Calculated properties

HfPdSi [Pnma, #62], neutral Si on the Pd site, 24-atom simulation cell, with respect to the elemental phases; SevenNet-l3i5 (machine-learned potential); formation energy E_f 1.43 eV
MgTiRh4Zn2 [P4/mmm, #123], neutral Rh on the Mg site, 32-atom simulation cell, with respect to the elemental phases; DFT-r2SCAN; formation energy E_f 1.81 eV
GaB4P4Sb [I-4, #82], neutral H interstitial, 30-atom simulation cell, with respect to the elemental phases; DFT-PBEsol; formation energy E_f 1.71 eV
Pd12CuSn6 [R-3], neutral Sn vacancy, 38-atom cell, from the pure elements; SevenNet-l3i5 (machine-learned potential); formation energy E_f 2.22 eV
Zr5S2Se8 [C2/m], neutral S vacancy, 30-atom cell, from the pure elements; PET-OMat-S (machine-learned potential) (remark: doubtful: it includes the strain energy of another functional's geometry); formation energy E_f 2.91 eV
LiSb3O8 [P21/c, #14], neutral vacant Li site, 48-atom simulation cell, with respect to the elemental phases; r²SCAN+D3(BJ); formation energy E_f 6.64 eV
InGa7P5As3 [Cm, #8], neutral vacant P site (site 5 of 5), 32-atom simulation cell, with respect to the elemental phases; DFT-r2SCAN; formation energy E_f 3.51 eV
Sn7Ge5Si4 [P1, #1], neutral vacant Si site (next to 1 Si and 3 Sn), 32-atom simulation cell, with respect to the elemental phases; DFT-r2SCAN (remark: doubtful: it includes the strain energy of another functional's geometry); formation energy E_f 1.26 eV
Sr3Pd4Sn7 [P-1, #2], neutral vacant Sn site (5-fold site), 28-atom simulation cell, with respect to the elemental phases; DFT-PBEsol; formation energy E_f 1.65 eV
CdI3 [C2, #5], neutral vacant I site (site 1 of 4), supercell of 32 atoms, under cadmium-rich conditions; r²SCAN+rVV10 (remark: doubtful: it includes the strain energy of another functional's geometry); formation energy E_f 1.42 eV
Ca2Pt4Al3Si [P-4m2, #115], neutral Al on the Pt site (site 1 of 3), 30-atom simulation cell, with respect to the elemental phases; DFT-HSE06 (remark: doubtful: it includes the strain energy of another functional's geometry); formation energy E_f 2.01 eV
Mg3S2Se [Cc], neutral Se-on-S antisite (site 2 of 2), 72-atom cell, from the pure elements; DFT-r2SCAN; formation energy E_f 0.42 eV
ZrSn3S5Se3 [P3m1, #156], neutral Se on the Sn site (site 3 of 3), 36-atom simulation cell, with respect to the elemental phases; rVV10; formation energy E_f 1.59 eV
W3MoGe2Si6 [Pm, #6], neutral vacant Si site (next to 1 Mo, 5 Si and 4 W), 24-atom simulation cell, with respect to the elemental phases; rev-vdW-DF2 (remark: doubtful: it includes the strain energy of another functional's geometry); formation energy E_f 2.61 eV
Al7P4As2Sb [R3m, #160], neutral vacant P site (site 3 of 4), 56-atom simulation cell, with respect to the elemental phases; r²SCAN+D4; formation energy E_f 4.39 eV
UPtAl [P-62m, #189], neutral vacant Pt site (next to 6 Al and 3 U), 27-atom simulation cell, with respect to the elemental phases; MS-B86bl (remark: doubtful: it includes the strain energy of another functional's geometry); formation energy E_f 4.00 eV
VMo2NbSe8 [P-6m2, #187], neutral vacant Se site (site 1 of 4), 36-atom simulation cell, with respect to the elemental phases; DFT-HSE06 (remark: doubtful: it includes the strain energy of another functional's geometry); formation energy E_f 3.34 eV
TaTi5C4Si2 [P-3m1], neutral Si vacancy, 48-atom cell, from the pure elements; optB88-vdW (remark: doubtful: it includes the strain energy of another functional's geometry); formation energy E_f 2.00 eV
PdNi5Se8 [I-4m2, #119], neutral Pd on the Ni site (6-fold site), 28-atom simulation cell, with respect to the elemental phases; DFT-PBEsol; formation energy E_f 0.19 eV
Ni3Sb [Pm-3n, #223], neutral vacant Ni site, supercell of 32 atoms, under antimony-rich conditions; DFT-PBEsol; formation energy E_f 0.17 eV
Zr2Te [C2/m, #12], neutral vacant Te site (site 2 of 2), supercell of 36 atoms, under zirconium-rich conditions; DFT-PBEsol; formation energy E_f 1.57 eV
TaMo3S7Te [P3m1, #156], neutral vacant S site (site 1 of 7), 36-atom simulation cell, with respect to the elemental phases; r²SCAN+rVV10; formation energy E_f 3.30 eV
RaGaAs [P3m1, #156], neutral vacant Ga site, 27-atom simulation cell, with respect to the elemental phases; MS-PBEl (remark: doubtful: it includes the strain energy of another functional's geometry); formation energy E_f 0.04 eV
CaZnGe [P63/mmc, #194], neutral vacant Ge site, 24-atom simulation cell, with respect to the elemental phases; DFT-HSE06 (remark: doubtful: it includes the strain energy of another functional's geometry); formation energy E_f 2.45 eV